crystal & case & method & remark & result \\
\hline
Ni(tmeda)Cl$_{2}$/SiH$_{4}$ thermal ALD of NiSi$_{2}$ on Si-terminated NiSi$_{2}$(111) & doses: 10 Pa for 2 s then 100 Pa for 10 s, with 5 s purges, tmeda: tetramethylethylenediamine & a mean-field microkinetic model on r2SCAN+rVV10//rev-vdW-DF2 (worse than guessing on published processes) & this model missed its lab check; growth from the precursor alone may be false; the model has no sink for the precursor's carbon, so any that stays limits growth; some by-products' volatility is assumed; the precursor may be bound too weakly, as this method favours another spin; saturation is unsure, as dense layers rebuild the surface; self-limited growth, off the film's composition & net Ni gain per ALD cycle at a substrate temperature of 300 °C 1.1 atoms/nm²; net Si gain per ALD cycle at a substrate temperature of 300 °C 0.66 atoms/nm² \\
thermal ALD of Ni2Si on Ni-terminated δ-Ni2Si(100) (axes b < a < c) from Ni(Me-amd)2, then SiCl4, then H2 & doses: 10 Pa for 2 s then 100 Pa for 10 s then 100 Pa for 10 s, with 5 s purges, Me-amd: N,N'-dimethylacetamidinate & a mean-field microkinetic model on rev-vdW-DF2 (worse than guessing on published processes) & this model missed its lab check; growth from the precursor alone may be false; the precursor already loosens a ligand as it lands; the model has no sink for the precursor's carbon, so any that stays limits growth; by-products leave only because the model's crowding weakens their binding; unlimited, CVD-like growth from an endless supply of gas, off the film's composition, with solid C favoured & net Ni gain per ALD cycle at a substrate temperature of 400 °C 130000 atoms/nm²; net Si gain per ALD cycle at a substrate temperature of 400 °C 1.7 atoms/nm² \\
thermal ALD of NiSi on Ni/Si-terminated NiSi(111) from Ni(iPr-amd)2, then SiH3N(CH3)2 & doses: 10 Pa for 2 s then 100 Pa for 10 s, with 5 s purges, iPr-amd: N,N'-diisopropylacetamidinate & a mean-field microkinetic model on RPBE//rev-vdW-DF2 (worse than guessing on published processes) & this model missed its lab check; growth from the precursor alone may be false; the precursor already loosens a ligand as it lands; the model has no sink for the precursor's carbon, so any that stays limits growth; no growth of NiSi, with solid SiC favoured; that may be false, as this functional puts deposition too far uphill; not yet steady & net Ni gain per ALD cycle at a substrate temperature of 100 °C 0.00 atoms/nm²; net Si gain per ALD cycle at a substrate temperature of 100 °C 0.00 atoms/nm² \\